Computed values

With r2SCAN meta-GGA, we obtain for tetragonal RhPd3Cu2 in P4/mmm, tetragonal an interband part of Im ε(ω) at a photon energy of 0.5 eV of 96, an interband part of Im ε(ω) at a photon energy of 0.75 eV of 72, an interband part of Im ε(ω) at a photon energy of 1 eV of 52, an interband part of Im ε(ω) at a photon energy of 1.25 eV of 39, an interband part of Im ε(ω) at a photon energy of 1.5 eV of 28 and an interband part of Im ε(ω) at a photon energy of 2 eV of 20.